DFT-PBEsol run on polar orthorhombic (Pca21) HfO2 with Sc on 6.25% of the cation sites and Nb on 6.25% of the cation sites, fully relaxed, one Hf28Sc2Nb2O64 special quasirandom structure (SQS), single-domain, x_1 along the long axis and x_3 along P, with P referenced to fluorite (remark: not checked against measurements) finished: piezoelectric constant e33 = -1.33 C/m², piezoelectric constant e31 = -1.72 C/m², piezoelectric constant e32 = -1.47 C/m², piezoelectric constant e15 = -0.27 C/m², piezoelectric constant e24 = 0.71 C/m²
r2SCAN+rVV10 run on Y-substituted wurtzite AlN (33.3% cation-site substitution), single-domain (0001) epitaxial film, +2% biaxial strain, alloy modeled by one Al32Y16N48 SQS (remark: not checked against measurements) finished: piezoelectric constant e33 = 2.37 C/m², piezoelectric constant e31 = -0.67 C/m², piezoelectric constant e15 = -0.27 C/m², effective thin-film piezoelectric coefficient e31,f = -1.97 C/m²
DFT-r2SCAN run on Lu-substituted wurtzite AlN (8.33% cation-site substitution), single-domain (0001) epitaxial film, +2% biaxial strain, alloy modeled by one Al44Lu4N48 SQS (remark: not checked against measurements) finished: piezoelectric constant e33 = 2.09 C/m², piezoelectric constant e31 = -0.52 C/m², piezoelectric constant e15 = -0.16 C/m², effective thin-film piezoelectric coefficient e31,f = -1.34 C/m²
DFT-PBEsol run on polar orthorhombic (Pca21) ZrO2 with Zn on 3.12% of the cation sites and compensating vacancies on 1.56% of the O sites, (001) film, -2% biaxial strain, Zr31ZnO63 SQS cell, single domain, axis 1 = long axis, axis 3 ∥ P (fluorite reference) (remark: not checked against measurements; functionals disagree widely) finished: piezoelectric constant e33 = -0.84 C/m²
DFT-PBEsol run on wurtzite ZnO with Li on 8.33% of the cation sites and compensating vacancies on 4.17% of the O sites, stress-free, one quasi-random Zn44Li4O46 cell, single domain (remark: not checked against measurements) finished: piezoelectric constant e33 = 1.23 C/m², piezoelectric constant e31 = -0.55 C/m², piezoelectric constant e15 = -0.44 C/m², effective thin-film piezoelectric coefficient e31,f = -1.16 C/m²
r2SCAN+rVV10 run on Gd-substituted wurtzite GaN (50% cation-site substitution), unstressed single-domain crystal, disorder represented by a single Ga24Gd24N48 quasirandom cell (remark: not checked against measurements) finished: piezoelectric constant e33 = 2.20 C/m², piezoelectric constant e31 = -0.67 C/m², piezoelectric constant e15 = -0.12 C/m², effective thin-film piezoelectric coefficient e31,f = -2.14 C/m²
DFT-r2SCAN run on polar orthorhombic (Pca21) Hf0.5Zr0.5O2 with Ga on 12.5% of the cation sites and compensating vacancies on 3.12% of the O sites, stress-free, one quasi-random Hf14Zr14Ga4O62 cell, single domain, axis 1 the long one and 3 along the polarization as counted from fluorite (remark: not checked against measurements; the polar phase is strongly distorted) finished: piezoelectric constant e33 = -1.33 C/m², piezoelectric constant e31 = -1.67 C/m², piezoelectric constant e32 = -1.55 C/m², piezoelectric constant e15 = -0.18 C/m², piezoelectric constant e24 = 0.56 C/m²
DFT (LDA) run on wurtzite GaN with Mg on 12.5% of the cation sites and compensating vacancies on 4.17% of the N sites, stress-free, one quasi-random Ga42Mg6N46 cell, single domain (remark: not checked against measurements; the gap is narrow, which makes responses unsure) finished: piezoelectric constant e33 = 1.05 C/m², piezoelectric constant e31 = -0.52 C/m², piezoelectric constant e15 = -0.36 C/m², effective thin-film piezoelectric coefficient e31,f = -0.83 C/m²
DFT-PBEsol run on wurtzite GaN with Hf on 6.25% of the cation sites and compensating vacancies on 2.08% of the cation sites, stress-free, one quasi-random Ga44Hf3N48 cell, single domain (remark: not checked against measurements) finished: piezoelectric constant e33 = 0.89 C/m², piezoelectric constant e31 = -0.38 C/m², piezoelectric constant e15 = -0.29 C/m², effective thin-film piezoelectric coefficient e31,f = -0.64 C/m²
DFT-r2SCAN run on polar orthorhombic (Pca21) ZrO2 with Al on 6.25% of the cation sites and W on 3.12% of the cation sites, fully relaxed, one Zr29Al2WO64 special quasirandom structure (SQS), single-domain, x_1 along the long axis and x_3 along P, with P referenced to fluorite (remark: not checked against measurements) finished: piezoelectric constant e33 = -2.14 C/m², piezoelectric constant e31 = -2.70 C/m², piezoelectric constant e32 = -2.32 C/m², piezoelectric constant e15 = -0.44 C/m², piezoelectric constant e24 = 0.93 C/m²
DFT-r2SCAN run on Pca2₁ ZrO2, single-domain (101) epitaxial film at +3% in-plane biaxial strain, 1 ∥ long axis, 3 ∥ polarization defined relative to the fluorite phase (remark: not checked against measurements; functionals disagree widely) finished: piezoelectric constant e33 = -3.70 C/m²
DFT (LDA) run on (Mg, Hf)-codoped w-AlN with Mg on 8.33% and Hf on 8.33% of cation sites, single-domain (0001) epitaxial film, +1% biaxial strain, alloy modeled by one Al40Mg4Hf4N48 SQS (remark: not checked against measurements) finished: piezoelectric constant e33 = 2.35 C/m², piezoelectric constant e31 = -0.69 C/m², piezoelectric constant e15 = -0.28 C/m², effective thin-film piezoelectric coefficient e31,f = -1.78 C/m²